Simulation summary

DFT (r2SCAN) gives V15TiZn7GdO48 in #1 a ΔHf of -2.43 eV atom⁻¹.